DFT results

zirconium palladium aluminum antimonide (Zr$_{2}$Pd$_{2}$AlSb) in I-42d
functional: HSE06 with spin–orbit coupling
undoped carriers of each sign (600 K): 1e+17 per cm³
undoped carriers of each sign (900 K): 2.8e+18 per cm³

AlTe (aluminum monotelluride) in P6$_{3}$/mmc
functional: HSE06 with spin–orbit coupling
undoped carriers of each sign (900 K): 1.8e+16 per cm³

potassium strontium cadmium antimonide (K$_{2}$SrCdSb$_{2}$) in Pmc2$_{1}$
functional: HSE06 with spin–orbit coupling
undoped carriers of each sign (600 K): 1.1e+16 per cm³
undoped carriers of each sign (900 K): 2.5e+17 per cm³

magnesium mercury tin phosphide (MgHgSn$_{2}$P$_{4}$) in I-4
functional: r2SCAN with spin–orbit coupling
remark: The undoped crystal's own electrons and holes change the coefficient by 10 μV/K or more up to 10¹⁸ per cm³ at 900 K, and the second set's often at heavier doping and lower temperature too. Those values hang on the gap, and on giving electrons and holes the same relaxation time. r2SCAN usually makes a gap too narrow. HSE06 gives these bands a gap of 1.33 eV
undoped carriers of each sign (600 K): 1.2e+15 per cm³
undoped carriers of each sign (900 K): 6.3e+16 per cm³